Calculated properties

Compound	Symmetry	Case	lab value	Method	Remark	Result
hawleyite (CdS)	-	(110) facet, film thickness 8.4 Å	bulk CdS (sphalerite, F-43m): band gap = 2.42 eV (298 K)	PBE	-	calculated direct band gap 1.658 eV
CaBi2 (001)	Cmcm	film thickness 11.3 Å	-	PBEsol	-	specific surface energy 0.6 J m-2
In4Al3GaO12	R3	-	-	PBE	-	ΔEf -2.1 eV atom⁻¹
Mn2InB2	Cmmm	(100) surface, 7.2 Å film	-	PBE	doubtful	work function φ 4.5 eV
2H-SnS2	-	ultrathin sheet, 1L nanosheet	SnS2 (P-3m1): band gap = 2.27 eV (monolayer)	PBE+D3(BJ)	-	calculated energy band gap 1.5 eV
Ga5As3Sb2	Cm	neutral Ga vacancy (site 5 of 5), 30-atom cell, from the pure elements	-	SevenNet-0+D3(BJ) (machine-learned potential)	-	defect formation enthalpy ΔHf 1.0 eV
Al4P3As	Amm2	-	-	PBE	-	lattice parameter a 3.936 angstrom; length of lattice vector b 7.873 angstrom; cell parameter along the c axis 11.13 angstrom; volumetric mass density 2.655 g/cm3; mean nearest-neighbour distance 2.398 angstrom; P–neighbour distance averaged over the 4 closest atoms 2.398 angstrom
MoSeTe	P21/m	ultrathin sheet, 1L nanosheet	-	LDA	-	DOS within ~0.2 eV of EF 0.323 states/eV per atom
TaZrTe4	P2/m	-	-	vdW-DF-cx	-	DOS within ~0.4 eV of EF 0.508 states/eV per atom
Cd5S2Se2Te	Imm2	-	-	PBEsol	doubtful: the gap is so narrow that the bands may be inverted	electron band mass 0.06 m0
β-ZrNCl	-	ultrathin sheet, 2-layer-thick film	-	optB88-vdW	-	harmonic mean of the directional hole effective masses 1.438 m0
Zr2Si	I4/mcm	(101) surface, 10.3 Å film	-	PBE	doubtful: it includes the strain energy of another functional's geometry	specific surface energy 2.0 J m-2
CsY	-	(10-10)-oriented film, approximately 8 Å thick, with K on the outermost Cs sites	-	LDA	-	work function φ 2.5 eV
Ti4ZnSnN2	P-6m2	neutral Zn_Sn center, 32-site supercell	-	rev-vdW-DF2	-	DOS within ~0.4 eV of EF 0.483 states/eV per atom
GeSb2SeTe3	-	Sn_Sb center (next to 6 Te) in a sheet, 25% Sn-doped	-	LDA	-	thickness t measured between outermost atomic centres 10.67 angstrom; average distance from the dopant site to its 6 nearest neighbors 3.046 angstrom; relative variation of the area per atom -0.992 %
HfTiSi4	F222	-	-	PBE	-	DOS within ~0.4 eV of EF 0.349 states/eV per atom